First-principles data

r2SCAN predicts that CoMnS₄ (space group P2₁/c, No. 14) has a smallest sulfur–sulfur separation d_min of 2.08 Å, a nearest-neighbour Co–S distance of 2.37 Å and a nearest-neighbour Mn–S distance of 2.52 Å.
r2SCAN predicts that RbTi₂OSe₂ (space group P4/mmm, No. 123) has a net spin moment of 0.00 μB/atom.
r2SCAN predicts that Na3Bi2NpS6 (space group C2/m) has an E_hull of 2 meV/atom, a crystal binding energy relative to isolated atoms of 3.72 eV atom⁻¹, a density of 5.29 g/cc and a ΔEf with SOC of -1.153 eV atom⁻¹.
r2SCAN gives MgCu₄ZnIn₂ (space group P4/mmm, No. 123) an In 5p orbital occupancy per atom of 3.3 and an occupied In 5p band center relative to the Fermi level of -3.62 eV.
r2SCAN predicts that Zr₅In₂Ge₂ (space group Cmce, No. 64) has a colour parameter L* of 75, a CIE 1976 a* coordinate of 0.00, a colour coordinate b* of 2 and a CIE 1976 a,b chroma of 2.
r2SCAN predicts that La₂ZrFe₉ (space group R-3m, No. 166) has a ⟨q_Bader⟩(La) of 0.92 e, a ⟨q_Bader⟩(Zr) of 1.55 e and a ⟨q_Bader⟩(Fe) of -0.38 e.
r2SCAN+rVV10 gives C4H6CaN6O8P2 (space group P21/c) a stiffness matrix element C46 of 5.2 GPa.
r2SCAN+U gives ZnNi₂SbO₆ (space group R3, No. 146) an abs(CQ) for Sb of 68.5 MHz and a highest ν_NQR(Sb) of 20.0 MHz.